Calculations on Li2RbAs in Pmmn, no. 59 with r2SCAN yield a magnetic moment per atom of 0.0 μB/atom.

Calculations on GeAs in Cm, no. 8 with r2SCAN+D4 yield a magnetic moment per atom of 0.0 μB/atom.